* Ba4Te3 in R-3m: DFT (r2SCAN) density 4.47 g/cm³, energy above competing phases 38 meV/atom, cohesive energy 3.92 eV/atom, states at Fermi level 0.25 per eV per atom
* La2ZnO4 in P4_2/ncm: DFT (r2SCAN) density 6.86 g/cm³, energy above competing phases 56 meV/atom, cohesive energy 5.99 eV/atom
* Cs2AgCl3 in Pnma: r2SCAN+rVV10 density 3.95 g/cm³, energy above competing phases 6 meV/atom, cohesive energy 3.23 eV/atom
* SrLu2Se4 in Pnma: DFT (r2SCAN) density 6.67 g/cm³, cohesive energy 5.14 eV/atom; vs experiment: density 6.74 g/cm³ (CaFe2O4 type, X-ray density)
* Ir2Si in Pnma: DFT (r2SCAN) density 16.98 g/cm³, energy above competing phases 75 meV/atom, cohesive energy 6.80 eV/atom, states at Fermi level 0.45 per eV per atom; vs experiment: density 17.066 g/cm³ (X-ray)
* Ta49As6Se17 in Pm: r2SCAN+rVV10 density 13.39 g/cm³, energy above competing phases 38 meV/atom, cohesive energy 7.05 eV/atom, states at Fermi level 0.39 per eV per atom
* M-type GdTaO4 in C2/c: DFT (r2SCAN) density 8.81 g/cm³, energy above competing phases -58 meV/atom, cohesive energy 7.40 eV/atom
* CsRbSn2I6 in Pmc2_1: r2SCAN+rVV10 density 4.56 g/cm³, energy above competing phases 17 meV/atom, cohesive energy 2.76 eV/atom
* Zr2Te2I in P-3m1: r2SCAN+D4 density 6.61 g/cm³, states at Fermi level 0.673 per eV per atom
* Tl4PbU3O12 in Im-3m: DFT (r2SCAN) density 9.47 g/cm³, energy above competing phases 6 meV/atom, cohesive energy 5.47 eV/atom
* CsTaW6S14 in P-6: r2SCAN+rVV10 density 5.57 g/cm³, energy above competing phases -5 meV/atom, cohesive energy 5.68 eV/atom
* Sr2Si2H7 in P-3: DFT (r2SCAN) density 2.25 g/cm³, energy above competing phases 126 meV/atom, cohesive energy 2.91 eV/atom
* Al4SnSb2Te in I-4: r2SCAN+rVV10 density 4.19 g/cm³, energy above competing phases 46 meV/atom, cohesive energy 3.50 eV/atom
* Na3Al2V3O12 in Ia-3d: DFT (r2SCAN) density 3.51 g/cm³, energy above competing phases -16 meV/atom, cohesive energy 5.64 eV/atom
* Ti5Pd2C4 in R-3m: DFT (r2SCAN) density 6.41 g/cm³, energy above competing phases 38 meV/atom, cohesive energy 6.51 eV/atom, states at Fermi level 0.34 per eV per atom
* Lu5TaN6 in C2/m: DFT (r2SCAN) density 12.56 g/cm³, energy above competing phases 27 meV/atom, cohesive energy 6.79 eV/atom, states at Fermi level 0.19 per eV per atom